At the ωB97M-V/C-PCM//B3LYP-D4 level, the reaction of the Ta₂O₅ model cluster TaO(OH)₂-OTaO(OH)₂ with HF₂⁻ and NH₄⁺ in water that breaks the Ta–O bond (extra explicit H2O: 3, etchant: 1 mol/L, preassociated, pathway: metal binds incoming ligand first) (remark: this method missed its lab check; includes the metal's uptake of water; the metal may hold too few waters; forms with a further bridge, which can be much lower, were left out) shows a ΔG(separated reactants → Int3, 25 °C) with the bond unbroken and a new metal-bound group other than H₂O of -170.1 kJ/mol and a free energy of the product complex with respect to the isolated reactants at 25 °C of -130.0 kJ/mol. According to ωB97M-V/SMD//B3LYP-D4, water-induced Si–O bond scission in the SiGe-oxide model cluster SiF₃-OGe(OH)₃ in aqueous media (+3 explicit H2O, pure H2O, associative) (remark: this method missed its lab check) has a Gibbs energy of the third reaction intermediate (adduct) minus the summed Gibbs energies of the individual reactants at 25 °C of 16.3 kJ/mol, a ΔG(TS4) vs. separated reactants (Si–O cleavage, 25 °C) of 26.6 kJ/mol and a free energy of the product complex with respect to the isolated reactants at 25 °C of 13.9 kJ/mol. At the r2SCAN-D4/SMD//B3LYP-D4 level, the aqueous cleavage of the Si-N bond of SiF3-NHSi(OH)3 (a cluster model of silicon nitride) by HF with H3O⁺ (3 further explicit waters, etchant at 1 mol/L, its parts already together, associative path) (remark: this method missed its lab check) shows a Gibbs energy of the third reaction intermediate (adduct) minus the summed Gibbs energies of the individual reactants at 25 °C of -30.7 kJ/mol, a G(TS4) − G(separated reactants) for Si–N cleavage with H transfer at 25 °C of -0.6 kJ/mol and a free energy of the product complex with respect to the isolated reactants at 25 °C of -56.1 kJ/mol. At the r2SCAN-D4/SMD//B3LYP-D4 level, the H₃O⁺-promoted hydrolysis of the Si–N bond of the Si3N4 model cluster Si(NHSiH₃)₂F-NHSiH₃ in water (extra explicit waters: 3, etchant: 1 M, mechanism: associative) (remark: this method missed its lab check) shows a Gibbs energy of the third reaction intermediate (adduct) minus the summed Gibbs energies of the individual reactants at 25 °C of 7.8 kJ/mol, a ΔG(TS4) vs. separated reactants (Si–N cleavage, 25 °C) of 20.2 kJ/mol and a free energy of the product complex with respect to the isolated reactants at 25 °C of -36.3 kJ/mol. At the ωB97M-V/C-PCM//B3LYP-D4 level, the aqueous cleavage of the Ge-O bond of Ge(OH)3-OSiH3 (a cluster model of SiGe's oxide) by two HF (3 extra explicit H2O, [preassociated etchant] = 1 M, associative mechanism) (remark: this method missed its lab check) shows a Gibbs energy of the third reaction intermediate (adduct) minus the summed Gibbs energies of the individual reactants at 25 °C of 16.6 kJ/mol, a ΔG‡ of TS4 (H transfer) measured from the separated reactants at 25 °C of 35.2 kJ/mol, a free energy of the adduct INT4 relative to the isolated reactants at 25 °C of 13.5 kJ/mol, a G(TS5, Ge–O cleavage) − G(separated reactants) at 25 °C of 26.4 kJ/mol and a free energy of the product complex with respect to the isolated reactants at 25 °C of 9.1 kJ/mol. According to PBE0-D3(BJ)/SMD//B3LYP-D4, the aqueous cleavage of the Si-O bond of Si(NH2)(OH)2-OSiH3 (a cluster model of silicon oxynitride) by HF (3 further explicit waters, etchant at 1 mol/L, associative path) (remark: this method missed its lab check) has a Gibbs energy of the third reaction intermediate (adduct) minus the summed Gibbs energies of the individual reactants at 25 °C of 25.7 kJ/mol, a ΔG(TS4) vs. separated reactants (Si–O cleavage, 25 °C) of 29.3 kJ/mol and a free energy of the product complex with respect to the isolated reactants at 25 °C of -27.5 kJ/mol. According to ωB97M-V/C-PCM//B3LYP-D4, Si–N bond cleavage in the silicon nitride cluster model Si(NH₂)₂(OH)-NHSiH₃ by two HF molecules in aqueous solution (3 extra explicit H2O, [preassociated etchant] = 1 M, associative mechanism) (remark: this method missed its lab check) has a Gibbs energy of the third reaction intermediate (adduct) minus the summed Gibbs energies of the individual reactants at 25 °C of -97.8 kJ/mol, a free energy of the adduct INT4 relative to the isolated reactants at 25 °C of -55.8 kJ/mol, a relative Gibbs energy of TS5 (H transfer, 25 °C, separated reactants = 0) of -54.8 kJ/mol, a ΔG for forming the fifth intermediate, an adduct, from the separate reactants at 25 °C of -58.8 kJ/mol, a Gibbs energy of the sixth activated complex (Si-N cleavage) minus the summed Gibbs energies of the isolated reactants at 25 °C of -50.0 kJ/mol and a free energy of the product complex with respect to the isolated reactants at 25 °C of -125.8 kJ/mol. At the ωB97M-V/SMD//B3LYP-D4 level, the hydrolytic cleavage of the Si-Si bond of Si(OH)₃-SiH₃ in liquid water (cluster model for Si) (+2 explicit H2O, pure H2O, associative) (remark: this method missed its lab check; a structure keeps a stray imaginary mode) shows a ΔG(INT3) vs. separated reactants (bond broken, new group on the center, 25 °C) of 86.8 kJ/mol. At the ωB97M-V/C-PCM//B3LYP-D4 level, the aqueous cleavage of the Si-O bond of Si(OH)F2-OSiH3 (a cluster model of SiO2) by NH3 (3 further explicit waters, etchant at 1 mol/L, associative path) (remark: this method missed its lab check) shows a Gibbs energy of the third reaction intermediate (adduct) minus the summed Gibbs energies of the individual reactants at 25 °C of 50.3 kJ/mol, a ΔG(TS4) vs. separated reactants (Si–O cleavage, 25 °C) of 48.8 kJ/mol and a free energy of the product complex with respect to the isolated reactants at 25 °C of 22.3 kJ/mol. According to PBE0-D3(BJ)/SMD//B3LYP-D4, the aqueous cleavage of the Si-N bond of Si(NH2)2F-NHSiH3 (a cluster model of silicon nitride) by water (helped by HF) (3 further explicit waters, etchant at 1 mol/L, associative path) (remark: this method missed its lab check) has a Gibbs energy of the third reaction intermediate (adduct) minus the summed Gibbs energies of the individual reactants at 25 °C of -43.7 kJ/mol, a free energy ΔG at 25 °C of transition state 4 (formation of the Si-O bond) relative to the free reactants of -29.1 kJ/mol, a free energy of the adduct INT4 relative to the isolated reactants at 25 °C of -27.5 kJ/mol, a Gibbs energy at 25 °C of transition state 5 (2 hydrogen transfers) with respect to the infinitely separated reactants of -24.2 kJ/mol, a ΔG for forming the fifth intermediate, an adduct, from the separate reactants at 25 °C of -32.1 kJ/mol and a Gibbs energy of the sixth transition state relative to the separated reactants (2 H transfers, 25 °C) of -23.0 kJ/mol. According to LC-ωPBE-D3(BJ)/SMD//B3LYP-D4, Si(NH₂)₃–NHBH₂ + H₃O⁺(aq) (Si–N acid hydrolysis, SiBN cluster model) (extra explicit waters: 3, etchant: 1 M, mechanism: associative) (remark: this method missed its lab check) has a Gibbs energy of the third reaction intermediate (adduct) minus the summed Gibbs energies of the individual reactants at 25 °C of -107.4 kJ/mol, a Gibbs energy of the fourth transition state relative to the separated reactants (Si-N breaks and 3 H transfers, 25 °C) of 7.1 kJ/mol and a free energy of the product complex with respect to the isolated reactants at 25 °C of -124.7 kJ/mol. At the LC-ωPBE-D3(BJ)/SMD//B3LYP-D4 level, the aqueous cleavage of the Si-N bond of Si(NHSiH3)2F-NHSiH3 (a cluster model of silicon nitride) by F⁻ (3 further explicit waters, etchant at 1 mol/L, associative path) (remark: this method missed its lab check) shows a Gibbs energy of the third reaction intermediate (adduct) minus the summed Gibbs energies of the individual reactants at 25 °C of 54.8 kJ/mol, a free energy of the adduct INT4 relative to the isolated reactants at 25 °C of 56.3 kJ/mol, a ΔG(TS4) vs. separated reactants (Si–N cleavage, 25 °C) of 59.7 kJ/mol and a free energy of the product complex with respect to the isolated reactants at 25 °C of -10.8 kJ/mol. According to LC-ωPBE-D3(BJ)/SMD//B3LYP-D4, Si-Si bond cleavage in SiH₂(OH)-SiF₃ (a cluster model of silicon) by HF₂⁻ in aqueous solution (extra explicit waters: 3, etchant: 1 M, mechanism: associative) (remark: this method missed its lab check) has a ΔG(INT3) vs. separated reactants (bond broken, new group on the center, 25 °C) of 28.6 kJ/mol and a free energy of the product complex with respect to the isolated reactants at 25 °C of -99.4 kJ/mol. According to LC-ωPBE-D3(BJ)/SMD//B3LYP-D4, water attack facilitated by HF(aq) on the SiN_x model cluster SiF₃-N(SiH₃)₂ with rupture of the Si–N bond (extra explicit waters: 3, etchant: 1 M, mechanism: associative) (remark: this method missed its lab check; a structure keeps a stray imaginary mode) has a Gibbs energy of the third reaction intermediate (adduct) minus the summed Gibbs energies of the individual reactants at 25 °C of -29.4 kJ/mol. At the r2SCAN-D4/SMD//B3LYP-D4 level, the cleavage of the Si–O bond by aqueous NH₂O⁻ in the Si(OSiH₃)₂(OH)-OSiH₃ cluster model of SiO₂ (extra explicit waters: 3, etchant: 1 M, mechanism: associative) (remark: this method missed its lab check) shows a Gibbs energy of the third reaction intermediate (adduct) minus the summed Gibbs energies of the individual reactants at 25 °C of -8.0 kJ/mol, a ΔG(TS4) vs. separated reactants (Si–O cleavage, 25 °C) of 28.5 kJ/mol and a free energy of the product complex with respect to the isolated reactants at 25 °C of -13.8 kJ/mol. At the LC-ωPBE-D3(BJ)/SMD//B3LYP-D4 level, water attack facilitated by H₃PO₄(aq) on the SiN_x model cluster Si(NH₂)(OH)₂-NHSiH₃ with rupture of the Si–N bond (extra explicit waters: 3, etchant: 1 M, mechanism: associative) (remark: this method missed its lab check) shows a Gibbs energy of the third reaction intermediate (adduct) minus the summed Gibbs energies of the individual reactants at 25 °C of -28.3 kJ/mol, a ΔG(TS4) vs. separated reactants (Si–N cleavage, 25 °C) of -6.9 kJ/mol and a free energy of the product complex with respect to the isolated reactants at 25 °C of -53.0 kJ/mol. According to LC-ωPBE-D3(BJ)/SMD//B3LYP-D4, Si-O bond breaking by H2O, with assistance from NH₃, in the water-solvated SiF₃-OSi(OH)₃ cluster model of SiO₂ (extra explicit waters: 3, etchant: 1 M, mechanism: associative) (remark: this method missed its lab check) has a Gibbs energy of the third reaction intermediate (adduct) minus the summed Gibbs energies of the individual reactants at 25 °C of -27.4 kJ/mol, a ΔG_TS4 relative to the sum of the isolated reactants (transfer of 3 H, T = 25 °C) of 7.0 kJ/mol, a free energy of the adduct INT4 relative to the isolated reactants at 25 °C of -0.1 kJ/mol, a G(TS5, Si–O cleavage) − G(separated reactants) at 25 °C of 8.7 kJ/mol and a free energy of the product complex with respect to the isolated reactants at 25 °C of -45.2 kJ/mol. According to ωB97M-V/C-PCM//B3LYP-D4, F⁻-induced Si–N bond scission in Si(NH₂)₂F-NHSiH₃ (a cluster representing silicon nitride) in water (extra explicit waters: 4, etchant: 1 M, mechanism: associative) (remark: this method missed its lab check) has a Gibbs energy of the third reaction intermediate (adduct) minus the summed Gibbs energies of the individual reactants at 25 °C of 28.4 kJ/mol, a free energy of the adduct INT4 relative to the isolated reactants at 25 °C of 49.3 kJ/mol, a G(TS5, Si–N cleavage) − G(separated reactants) at 25 °C of 59.0 kJ/mol and a free energy of the product complex with respect to the isolated reactants at 25 °C of -18.8 kJ/mol. At the LC-ωPBE-D3(BJ)/SMD//B3LYP-D4 level, the aqueous cleavage of the Si-N bond of Si(NHSiH3)2F-NHSiH3 (a cluster model of silicon nitride) by HF with HCl (3 further explicit waters, etchant at 1 mol/L, its parts already together, associative path) (remark: this method missed its lab check) shows a Gibbs energy of the third reaction intermediate (adduct) minus the summed Gibbs energies of the individual reactants at 25 °C of -48.5 kJ/mol, a free energy of the adduct INT4 relative to the isolated reactants at 25 °C of -35.0 kJ/mol, a Gibbs energy at 25 °C of transition state 5 (2 hydrogen transfers) with respect to the infinitely separated reactants of -16.6 kJ/mol, a ΔG for forming the fifth intermediate, an adduct, from the separate reactants at 25 °C of -75.8 kJ/mol, a Gibbs energy of the sixth activated complex (Si-N cleavage) minus the summed Gibbs energies of the isolated reactants at 25 °C of -26.2 kJ/mol and a free energy of the product complex with respect to the isolated reactants at 25 °C of -72.2 kJ/mol. At the LC-ωPBE-D3(BJ)/SMD//B3LYP-D4 level, the Si(OSiH₃)₂(NH₂)-NHSiH₃ + F⁻ reaction in water (Si–N cleavage, silicon oxynitride cluster model) (extra explicit waters: 3, etchant: 1 M, mechanism: associative) (remark: this method missed its lab check) shows a Gibbs energy of the third reaction intermediate (adduct) minus the summed Gibbs energies of the individual reactants at 25 °C of 31.6 kJ/mol, a free energy of the adduct INT4 relative to the isolated reactants at 25 °C of 51.8 kJ/mol, a ΔG for forming the fifth intermediate, an adduct, from the separate reactants at 25 °C of 63.7 kJ/mol, a Gibbs energy of the sixth activated complex (Si-N cleavage) minus the summed Gibbs energies of the isolated reactants at 25 °C of 69.3 kJ/mol and a free energy of the product complex with respect to the isolated reactants at 25 °C of 16.3 kJ/mol. According to r2SCAN-D4/SMD//B3LYP-D4, Ti–O bond cleavage in Ti(OH)₃-OTi(OH)₃ (TiO₂ cluster model) by two HF molecules in aqueous solution (extra explicit H2O: 3, etchant: 1 mol/L, preassociated, pathway: metal binds incoming ligand first) (remark: this method missed its lab check; includes the metal's uptake of water; the metal may hold too few waters; forms with a further bridge, which can be much lower, were left out) has a ΔG(separated reactants → Int3, 25 °C) with the bond unbroken and a new metal-bound group other than H₂O of -69.2 kJ/mol, a ΔG‡ of TS4 (H transfer) measured from the separated reactants at 25 °C of -35.5 kJ/mol, a Gibbs energy of the fourth intermediate relative to the separated reactants (with the bond whole and a new group other than water on the metal, 25 °C) of -33.4 kJ/mol, a G(TS5, Ti–O cleavage) − G(separated reactants) at 25 °C of -29.2 kJ/mol and a free energy of the product complex with respect to the isolated reactants at 25 °C of -41.1 kJ/mol. At the PBE0-D3(BJ)/SMD//B3LYP-D4 level, the reaction of H₃PO₄ with Si(CH₃)(NH₂)₂–NHSiH₃ (model compound for SiCN) that cleaves the Si–N linkage in aqueous solution (extra explicit waters: 3, etchant: 1 M, mechanism: associative) (remark: this method missed its lab check) shows a Gibbs energy of the third reaction intermediate (adduct) minus the summed Gibbs energies of the individual reactants at 25 °C of -24.7 kJ/mol, a ΔG_TS4 relative to the sum of the isolated reactants (transfer of 2 H, T = 25 °C) of -21.2 kJ/mol, a free energy of the adduct INT4 relative to the isolated reactants at 25 °C of -45.8 kJ/mol, a G(TS5, Si–N cleavage) − G(separated reactants) at 25 °C of -28.9 kJ/mol and a free energy of the product complex with respect to the isolated reactants at 25 °C of -89.5 kJ/mol. According to LC-ωPBE-D3(BJ)/SMD//B3LYP-D4, the hydrolytic scission of the Si–N linkage of Si(NH₂)₂(OH)-NHSiH₃, a molecular model of silicon nitride, facilitated by 1,2-diaminoethane in aqueous medium (extra explicit waters: 3, etchant: 1 M, mechanism: associative) (remark: this method missed its lab check) has a Gibbs energy of the third reaction intermediate (adduct) minus the summed Gibbs energies of the individual reactants at 25 °C of 10.4 kJ/mol, a ΔG(TS4) vs. separated reactants (Si–N cleavage, 25 °C) of 27.9 kJ/mol and a free energy of the product complex with respect to the isolated reactants at 25 °C of -13.3 kJ/mol. According to PBE0-D3(BJ)/SMD//B3LYP-D4, Si-O bond breaking by H2O, with assistance from H₂SO₄, in the water-solvated Si(OH)₂F-OSi(OH)₃ cluster model of SiO₂ (3 extra explicit H2O, [preassociated etchant] = 1 M, associative mechanism) (remark: this method missed its lab check) has a Gibbs energy of the third reaction intermediate (adduct) minus the summed Gibbs energies of the individual reactants at 25 °C of 53.4 kJ/mol, a ΔG(TS4) vs. separated reactants (Si–O cleavage, 25 °C) of 56.7 kJ/mol and a free energy of the product complex with respect to the isolated reactants at 25 °C of 22.8 kJ/mol. At the LC-ωPBE-D3(BJ)/SMD//B3LYP-D4 level, the aqueous cleavage of the Si-N bond of Si(NH2)2F-NHSiH3 (a cluster model of silicon nitride) by HF2⁻ (4 further explicit waters, etchant at 1 mol/L, associative path) (remark: this method missed its lab check) shows a Gibbs energy of the third reaction intermediate (adduct) minus the summed Gibbs energies of the individual reactants at 25 °C of -7.4 kJ/mol, a ΔG‡ of TS4 (H transfer) measured from the separated reactants at 25 °C of 4.5 kJ/mol, a free energy of the adduct INT4 relative to the isolated reactants at 25 °C of -2.4 kJ/mol, a relative Gibbs energy of TS5 (H transfer, 25 °C, separated reactants = 0) of 19.6 kJ/mol, a ΔG for forming the fifth intermediate, an adduct, from the separate reactants at 25 °C of 16.3 kJ/mol and a Gibbs energy of the sixth activated complex (Si-N cleavage) minus the summed Gibbs energies of the isolated reactants at 25 °C of 22.6 kJ/mol.